DFT results

formula, case, functional, distance from Fe to N (the nearest N) [Å], distance from Fe to N (the 2nd to 4th nearest N) [Å]
aluminium nitride (AlN), "Fe incorporated on the Al sublattice (Fe_Al), charge state +1, 4 unpaired electrons", r²SCAN, 1.88, 1.91